DFT results

DLPNO-CCSD(T)/CBS//B3LYP-D4 plus ωB97M-V/SMD solvation gives neutral aqueous hydrolysis of Si(OSiH3)(OH)2–OSiH3 (a cluster mimicking SiO2) at the Si–O bond (3 additional explicit water molecules, pure water, associative mechanism) (remark: this method missed its lab check) a Gibbs free energy of the reactant complex relative to the separated reactants at 25 °C of 15.2 kJ/mol, a ΔG(INT1, adduct) at 25 °C relative to separated reactants of 58.4 kJ/mol, a Gibbs energy ΔG of the 2nd intermediate (addition complex) relative to the infinitely separated reactants at 25 °C of 99.4 kJ/mol, a G_rel of the 3rd intermediate (adduct, T = 25 °C, zero at isolated reactants) of 85.6 kJ/mol and a ΔG of the product complex vs. separated reactants (25 °C) of 30.6 kJ/mol.
optB88-vdW//r2SCAN+rVV10 predicts that tris(dimethylamino)silane adsorbed on a full inhibitor layer of (dimethylamino)trimethylsilane (bound by SiMe3(NMe2) + H* → SiC3H9* + C2H7N; 2.8 per nm²) on amorphous SiO2 with 4.1×10¹⁴ OH/cm² (surface cell area 1.45 nm²) (remark: not checked against measurements; one patch of a glass that a learned potential made; the slab has a lower form) has an energy of molecular adsorption, with negative values meaning bound of -0.85 eV.
HSE gives Pt on Pd's site in free-standing monolayer PdSe2 (pentagonal) (remark: such sites, shapes and spins missed their lab check) a μ_spin, net, at charge 0 of 0.0 μB, a nearest-neighbour Pt–Se distance in charge state 0 of 2.42 Å and an atomic charge of Pt by Bader partitioning, total charge 0 of 0.02 e.
RPBE ΔSCF on r2SCAN+rVV10 geometries gives a Ga atom (in CH3Ga; bonded to C, and to 3 Ir of the surface) of reacted GaMe3 (split into CH3Ga (on Ir) and 2 × CH3 (on Ir)) on Ir(111)-(2×2)-O (θ = 1/4, fcc sites) (adsorbed at a surface density of 0.98 × 10¹⁴ per cm²) (remark: not checked against measurements; other products may be lower) a core-level Ga 2p3/2 binding-energy shift (relative to Ga bonded to 3 C in gaseous GaMe3, after adding the adsorbate-free surface's work function) of -1.11 eV.
HSE06 on r2SCAN geometries predicts that an In atom (bonded to 6 O; 2.59 Å from the defect) at interstitial H (charge -1; as a hydroxyl; nearest metals In at 2.6 Å, In at 2.7 Å, Ga at 2.8 Å, In at 2.8 Å and In at 3.0 Å) in non-crystalline InGaZnO4 formed by cooling at 270 kelvin per picosecond (remark: such values missed their lab check, which had only other elements; a learned potential made the glass; metals trap two of the electrons, and in HSE06 such forms are almost never as stable as charge +1; includes a lasting rearrangement of the glass) has a ¹¹⁵In nuclear quadrupole coupling constant (C_Q) of -194 MHz.
r2SCAN-D4/SMD//B3LYP-D4 gives the aqueous oxidation of the Si-Si bond of Si(SiH3)2(OH)-SiH3 (a cluster model of silicon) by H2O2 with H3O⁺ (3 further explicit waters, etchant at 1 mol/L, its parts already together, one-step oxidation) (remark: this method missed its lab check) a Gibbs free energy of the reactant complex relative to the separated reactants at 25 °C of 12.5 kJ/mol, a Gibbs energy of the transition state relative to the separated reactants (2 Si-O bonds form, Si-Si breaks, O-O breaks and 3 H transfers, 25 °C) of 66.6 kJ/mol and a ΔG of the product complex vs. separated reactants (25 °C) of -502.7 kJ/mol.
r²SCAN predicts that t-phase (P42/nmc) ZrO2 with Gd and Ti dopants on 12.5% and 6.25% of the cation sites and compensating vacancies on 3.12% of the O sublattice (fully relaxed Zr26Gd4Ti2O62 supercell, one special quasi-random structure) (remark: the same calculation in r2SCAN+rVV10 missed its lab check; the polar phase is strongly distorted) has an energy relative to the polar o-phase (Pca2_1) of -26.7 meV per formula unit.
B2GP-PLYP-D3(BJ)//ωB97X-D3(BJ) predicts that the gas-phase dissociative electron attachment e⁻ + NbO → Nb + O⁻ (remark: not checked against measurements) has a thermodynamic threshold (T = 0 K) of 6.42 eV.